DFT results

r2SCAN gives Rb2InBiI6 (R3) a formation energy of -1.16 eV per atom. SOGGA predicts that Mo$_2$TaTiO$_6$ (No. 146) (remark: doubtful: it includes the strain energy of another functional's geometry) has a formation energy of -2.11 eV per atom. r2SCAN gives CrCaOS (No. 36) a formation energy of -1.96 eV per atom. r2SCAN predicts that NbTaCSe$_2$ (No. 12) (remark: doubtful: it includes the strain energy of another functional's geometry) has a formation energy of -0.92 eV per atom. PET-OMAD-S (machine-learned potential) gives BiLaRb$_2$Te$_3$S (No. 6) a formation energy of -1.04 eV per atom. PBEsol gives Ti6BP2 (P-62m) a formation energy of -1.02 eV per atom. r2SCAN predicts that Mg$_6$S$_5$Se (No. 12) has a formation energy of -1.65 eV per atom. PET-OMat-S (machine-learned potential) gives AlCu$_3$ (No. 44) a formation energy of -0.16 eV per atom. In experiments on AlCu3 (phase not stated), the formation enthalpy is -16.8 kcal/mol (298 K). PBEsol gives Cu2Ga3 (P-3m1) a formation energy of -0.07 eV per atom. PBEsol gives Na$_2$TeO$_3$ (No. 150) a formation energy of -1.45 eV per atom. When Na2TeO3 (P21/c) is measured, the formation enthalpy is -1003 kJ/mol. PET-OMat-S (machine-learned potential) gives GaIr$_3$Sc$_2$ (No. 166) a formation energy of -0.81 eV per atom. PBEsol gives chalcopyrite GaCuSe$_2$ a formation energy of -0.46 eV per atom. Experimentally, it has a formation enthalpy of -316.6 kJ/mol.